DFT results

| Crystal | Symmetry | Method | Result |
|---|---|---|---|
| ordered Mo₃Ga₀.₅Al₀.₅ | Pm3̄, cubic | r2SCAN | elastic constant (C11) 452 GPa; elastic constant (C12) 134 GPa; elastic constant (C44) 111 GPa |
| SrAu₂Ga₂ | P4/nmm, tetragonal | r2SCAN | elastic constant (C11) 120 GPa; elastic constant (C12) 36.5 GPa; elastic constant (C13) 70.6 GPa; elastic constant (C33) 107 GPa; elastic constant (C44) 27.1 GPa; elastic constant (C66) 17.4 GPa |
| Mg₂Nb₂VO₈ | C2/c, monoclinic | r2SCAN+U | elastic constant (C44) 76.2 GPa; elastic constant (C55) 61.5 GPa; elastic constant (C66) 62.6 GPa; elastic constant (C15) -14.4 GPa; elastic constant (C25) -0.1 GPa; elastic constant (C35) -33.1 GPa |
| Hg₃ZrSe₂Br₆ | P2₁/c, monoclinic | r2SCAN+rVV10 | elastic constant (C11) 35.9 GPa; elastic constant (C12) 18.7 GPa; elastic constant (C13) 15.4 GPa; elastic constant (C22) 35.9 GPa; elastic constant (C23) 18.9 GPa; elastic constant (C33) 48.0 GPa |
| P₂Se₂O₉ | Cc, monoclinic | r2SCAN | elastic constant (C11) 185 GPa; elastic constant (C12) 49.1 GPa; elastic constant (C13) 22.4 GPa; elastic constant (C22) 95.0 GPa; elastic constant (C23) 30.5 GPa; elastic constant (C33) 98.8 GPa |
| Y₃Pd₂Si₄ | C2/m, monoclinic | r2SCAN | elastic constant (C46) -1.0 GPa |
| VMoB₃ | Cmcm, orthorhombic | r2SCAN | elastic constant (C44) 233 GPa; elastic constant (C55) 243 GPa; elastic constant (C66) 201 GPa |
| CuCr₃(PO₄)₄ | Pm, monoclinic | r2SCAN+U | elastic constant (C44) 71.6 GPa; elastic constant (C55) 62.1 GPa; elastic constant (C66) 60.2 GPa; elastic constant (C15) 3.1 GPa; elastic constant (C25) 3.7 GPa; elastic constant (C35) 3.1 GPa |
| NiAlGe | F-43m | r2SCAN | elastic constant (C11) 200 GPa; elastic constant (C12) 105 GPa; elastic constant (C44) 68.8 GPa |
| BaMoN3 | C2/m | r2SCAN | elastic constant (C44) 49.6 GPa; elastic constant (C55) 43.2 GPa; elastic constant (C66) 38.3 GPa; elastic constant (C15) -14.0 GPa; elastic constant (C25) 3.9 GPa; elastic constant (C35) -1.3 GPa |
| Sr₂MnMoO₆ | P1, triclinic | r2SCAN+U | elastic constant (C45) 3.6 GPa; elastic constant (C46) -8.9 GPa; elastic constant (C56) -7.8 GPa |
| Sr₂CdUO₆ | P2₁/c, monoclinic | r2SCAN | elastic constant (C44) 54.7 GPa; elastic constant (C55) 43.3 GPa; elastic constant (C66) 39.6 GPa; elastic constant (C15) -1.0 GPa; elastic constant (C25) -1.2 GPa; elastic constant (C35) 4.7 GPa |
| Ba₂LaMoO₆ | C2/m, monoclinic | r2SCAN+U | elastic constant (C44) 26.0 GPa; elastic constant (C55) 67.0 GPa; elastic constant (C66) 27.0 GPa; elastic constant (C15) 15.6 GPa; elastic constant (C25) -18.9 GPa; elastic constant (C35) -16.8 GPa |
| NiAl₂ | I4/mmm, tetragonal | r2SCAN | elastic constant (C11) 223 GPa; elastic constant (C12) 70.7 GPa; elastic constant (C13) 69.7 GPa; elastic constant (C33) 255 GPa; elastic constant (C44) 80.2 GPa; elastic constant (C66) 66.0 GPa |
| marcasite-type cobalt diantimonide | - | r2SCAN | elastic constant (C11) 197 GPa; elastic constant (C12) 52.9 GPa; elastic constant (C13) 100 GPa; elastic constant (C22) 251 GPa; elastic constant (C23) 40.8 GPa; elastic constant (C33) 143 GPa |
| Co(CH₄N₂S)₂(SCN)₂ | P1̄, triclinic | r2SCAN+rVV10 | elastic constant (C45) -6.0 GPa; elastic constant (C46) -1.1 GPa; elastic constant (C56) -1.9 GPa |
| NaCaHgSb | F4̄3m, cubic | r2SCAN+rVV10 | elastic constant (C11) 75.1 GPa; elastic constant (C12) 16.6 GPa; elastic constant (C44) 21.7 GPa |
| C₆H₁₂N₂O₄Pd | P1̄, triclinic | r2SCAN+rVV10 | elastic constant (C45) -0.5 GPa; elastic constant (C46) 0.3 GPa; elastic constant (C56) -3.4 GPa |
| Zr₂SnN | P6₃/mmc, hexagonal | r2SCAN | elastic constant (C11) 232 GPa; elastic constant (C12) 85.3 GPa; elastic constant (C13) 113 GPa; elastic constant (C33) 257 GPa; elastic constant (C44) 92.0 GPa |
| Sr₂LaIrO₆ | C2/m, monoclinic | r2SCAN | elastic constant (C11) 205 GPa; elastic constant (C12) 77.8 GPa; elastic constant (C13) 111 GPa; elastic constant (C22) 193 GPa; elastic constant (C23) 112 GPa; elastic constant (C33) 199 GPa |
| Zr₃NiSi₃ | C2/m, monoclinic | r2SCAN | elastic constant (C46) 7.9 GPa |
| Hg3Te2S | Cmc21 | r2SCAN+rVV10 | elastic constant (C11) 66.4 GPa; elastic constant (C12) 41.1 GPa; elastic constant (C13) 34.3 GPa; elastic constant (C22) 62.8 GPa; elastic constant (C23) 34.3 GPa; elastic constant (C33) 80.5 GPa |
| Nb₂BS MAX phase | - | r2SCAN | elastic constant (C11) 335 GPa; elastic constant (C12) 95.4 GPa; elastic constant (C13) 131 GPa; elastic constant (C33) 340 GPa; elastic constant (C44) 149 GPa |
| KGaH₂ | Cmcm, orthorhombic | r2SCAN | elastic constant (C11) 37.6 GPa; elastic constant (C12) 6.9 GPa; elastic constant (C13) 13.1 GPa; elastic constant (C22) 34.7 GPa; elastic constant (C23) 9.6 GPa; elastic constant (C33) 74.6 GPa |
| V₂Pt₉Al | P4/mmm, tetragonal | r2SCAN | elastic constant (C11) 362 GPa; elastic constant (C12) 200 GPa; elastic constant (C13) 197 GPa; elastic constant (C33) 361 GPa; elastic constant (C44) 122 GPa; elastic constant (C66) 130 GPa |
| Ni₂MnSbO₆ | P1, triclinic | r2SCAN+U | elastic constant (C24) 12.6 GPa; elastic constant (C25) -10.1 GPa; elastic constant (C26) -5.0 GPa; elastic constant (C34) 20.0 GPa; elastic constant (C35) -11.0 GPa; elastic constant (C36) 0.8 GPa |
| Ho₂Cu₂In | P4/mbm, tetragonal | r2SCAN | elastic constant (C11) 123 GPa; elastic constant (C12) 60.6 GPa; elastic constant (C13) 63.5 GPa; elastic constant (C33) 108 GPa; elastic constant (C44) 46.2 GPa; elastic constant (C66) 34.1 GPa |
| olivine-type Tm₂ZnS₄ | - | r2SCAN | elastic constant (C11) 110 GPa; elastic constant (C12) 52.2 GPa; elastic constant (C13) 53.7 GPa; elastic constant (C22) 117 GPa; elastic constant (C23) 52.9 GPa; elastic constant (C33) 132 GPa |
| C₆H₆Li₂O₆ | C2/m, monoclinic | r2SCAN+rVV10 | elastic constant (C11) 78.4 GPa; elastic constant (C12) 19.0 GPa; elastic constant (C13) 43.5 GPa; elastic constant (C22) 45.1 GPa; elastic constant (C23) 11.9 GPa; elastic constant (C33) 129 GPa |
| Cr7TiO12 | P1 | r2SCAN+U | elastic constant (C11) 365 GPa; elastic constant (C12) 185 GPa; elastic constant (C13) 145 GPa; elastic constant (C22) 367 GPa; elastic constant (C23) 125 GPa; elastic constant (C33) 410 GPa |
| LuCuS₂ | P3m1, trigonal | r2SCAN | elastic constant (C11) 153 GPa; elastic constant (C12) 51.9 GPa; elastic constant (C13) 48.5 GPa; elastic constant (C33) 153 GPa; elastic constant (C44) 28.7 GPa; elastic constant (C14) 8.8 GPa |
| K₆Si₂OS₆ | P2₁/c, monoclinic | r2SCAN+rVV10 | elastic constant (C44) 12.6 GPa; elastic constant (C55) 17.5 GPa; elastic constant (C66) 16.9 GPa; elastic constant (C15) 4.9 GPa; elastic constant (C25) 1.3 GPa; elastic constant (C35) 7.5 GPa |